Computed values

harmonic transition-state theory on RPBE//rev-vdW-DF2 predicts that the reaction BH3* → BH2* + H* on Mo(321) precovered with 6.3 I per nm² (1.11 nm² cell) (remark: any barrier to entering the layer is left out) has a log10(sr) at 300 °C, with sr the reactive sticking coefficient without blocking by the layer of 0.0.
harmonic transition-state theory on r²SCAN+rVV10//rev-vdW-DF2 predicts that the reaction HI* → H* + I* on Ir(111) precovered with 1.9 hfac per nm² (1.61 nm² cell, hfac: hexafluoroacetylacetonate) (remark: the same calculation in rev-vdW-DF2 missed its lab check on clean surfaces' barriers; any barrier to entering the layer is left out; the saddle is mainly another motion than the bond's breaking) has a log10(sr) at 300 °C, with sr the reactive sticking coefficient without blocking by the layer of 0.0.
harmonic transition-state theory on optB88-vdW//rev-vdW-DF2 predicts that the decomposition of CH₃CH(CH₃)OH* to CH₃CH(CH₂)OH* + H* over Ru(0001) in the presence of coadsorbed cyclopentadienyl (Cp) at 1.9 nm⁻² (surface cell area 1.59 nm²) (remark: the same calculation in rev-vdW-DF2 missed its lab check on clean surfaces' barriers; any barrier to entering the layer is left out; may be too fast, as any rise to the separated fragments isn't counted) has a log10(sr) at 300 °C, with sr the reactive sticking coefficient without blocking by the layer of -4.0.
harmonic transition-state theory on rev-vdW-DF2 gives the elementary step Rh(CH₂CHCH₂)₃* → Rh(CH₂CHCH₂)₂(CH₂CHCH)* + H* on O-covered Rh(111) with 10.2 preadsorbed O atoms per nm² (surface cell area 1.57 nm²) (remark: this method missed its lab check on clean surfaces' barriers; any barrier to entering the layer is left out; may be too fast, as any rise to the separated fragments isn't counted) a log10(sr) at 300 °C, with sr the reactive sticking coefficient without blocking by the layer of 0.0.